Simulation summary

HgFe13Pr6 (No. 140) / r2SCAN meta-GGA / electrons per atom (filled shells, Pr 5d) 2.4 / band centre from the Fermi level (filled shells, Pr 5d) -1.36 eV / electrons per atom (filled shells, Fe 3d) 6.7 / band centre from the Fermi level (filled shells, Fe 3d) -2.50 eV / electrons per atom (filled shells, Hg 5d) 9.8 / band centre from the Fermi level (filled shells, Hg 5d) -7.43 eV
AlRb6Sb3 (No. 11) / r2SCAN+rVV10 / electrons per atom (filled shells, Rb 4p) 6.0 / band centre from the valence band top (filled shells, Rb 4p) -12.44 eV / electrons per atom (filled shells, Al 3p) 2.1 / electrons per atom (filled shells, Sb 5s) 1.7 / band centre from the valence band top (filled shells, Sb 5s) -8.23 eV / electrons per atom (filled shells, Sb 5p) 4.5
BaBe2As2O8 (No. 164) / r2SCAN meta-GGA / electrons per atom (filled shells, Ba 5p) 6.0 / band centre from the valence band top (filled shells, Ba 5p) -10.60 eV / electrons per atom (filled shells, As 4s) 0.5 / band centre from the valence band top (filled shells, As 4s) -8.57 eV / electrons per atom (filled shells, As 4p) 1.2 / band centre from the valence band top (filled shells, As 4p) -4.76 eV
Ba6PTe2Br3 (No. 12) / r2SCAN+rVV10 / electrons per atom (filled shells, Te 5p) 5.4 / band centre from the Fermi level (filled shells, Te 5p) -3.57 eV / electrons per atom (filled shells, Br 4p) 5.8 / band centre from the Fermi level (filled shells, Br 4p) -6.13 eV
AlCu (No. 198) / r2SCAN meta-GGA / electrons per atom (filled shells, Cu 3d) 9.7 / band centre from the Fermi level (filled shells, Cu 3d) -4.29 eV / electrons per atom (filled shells, Al 3p) 2.5 / band centre from the Fermi level (filled shells, Al 3p) -4.54 eV
YCa3 (No. 187) / r2SCAN meta-GGA / electrons per atom (filled shells, Y 4d) 2.2 / band centre from the Fermi level (filled shells, Y 4d) -0.77 eV
C10H26Cl2MgN6O8 (P-1) / r2SCAN+rVV10 / electrons per atom (filled shells, O 2p) 5.0 / band centre from the valence band top (filled shells, O 2p) -4.02 eV / electrons per atom (filled shells, Cl 3p) 5.7 / band centre from the valence band top (filled shells, Cl 3p) -1.25 eV
V2NiTe4 (No. 12) / r2SCAN meta-GGA / electrons per atom (filled shells, Te 5p) 4.5 / band centre from the Fermi level (filled shells, Te 5p) -3.21 eV
Mg14CuCaO16 (No. 47) / r2SCAN+U / electrons per atom (filled shells, Cu 3d) 9.2 / band centre from the valence band top (filled shells, Cu 3d) -3.70 eV / electrons per atom (filled shells, O 2p) 5.5 / band centre from the valence band top (filled shells, O 2p) -2.87 eV
Sn3Pt4La2Sb (No. 115) / r2SCAN meta-GGA / electrons per atom (filled shells, Sb 5p) 3.3 / band centre from the Fermi level (filled shells, Sb 5p) -4.24 eV
CrAg2BaS4 (No. 23) / r2SCAN meta-GGA / electrons per atom (filled shells, S 3p) 4.9 / band centre from the valence band top (filled shells, S 3p) -3.55 eV
C24H26Br2Si2 (No. 2) / r2SCAN+rVV10 / electrons per atom (filled shells, Si 3p) 1.9 / electrons per atom (filled shells, C 2p) 3.2 / electrons per atom (filled shells, H 1s) 0.6 / band centre from the valence band top (filled shells, H 1s) -4.98 eV / electrons per atom (filled shells, Br 4p) 5.1 / band centre from the valence band top (filled shells, Br 4p) -2.79 eV
C10H6N2O4 (No. 2) / r2SCAN+rVV10 / electrons per atom (filled shells, C 2p) 2.7 / band centre from the valence band top (filled shells, C 2p) -4.60 eV / electrons per atom (filled shells, H 1s) 0.7 / band centre from the valence band top (filled shells, H 1s) -5.50 eV / electrons per atom (filled shells, O 2p) 4.3 / band centre from the valence band top (filled shells, O 2p) -3.49 eV
Fe4MnSr5O10 (No. 69) / r2SCAN+U / electrons per atom (filled shells, Mn 3d) 5.2 / band centre from the valence band top (filled shells, Mn 3d) -3.37 eV / electrons per atom (filled shells, Fe 3d) 6.1 / band centre from the valence band top (filled shells, Fe 3d) -4.62 eV / electrons per atom (filled shells, O 2p) 5.3 / band centre from the valence band top (filled shells, O 2p) -3.55 eV
SnRh6Ti5 (No. 71) / r2SCAN meta-GGA / electrons per atom (filled shells, Sn 5p) 2.9 / band centre from the Fermi level (filled shells, Sn 5p) -4.21 eV
BaCaMnS3 (Cmcm) / r2SCAN+rVV10 / electrons per atom (filled shells, Ba 5p) 6.0 / band centre from the valence band top (filled shells, Ba 5p) -12.41 eV / electrons per atom (filled shells, Mn 3d) 5.4 / band centre from the valence band top (filled shells, Mn 3d) -2.35 eV / electrons per atom (filled shells, S 3p) 5.3 / band centre from the valence band top (filled shells, S 3p) -2.10 eV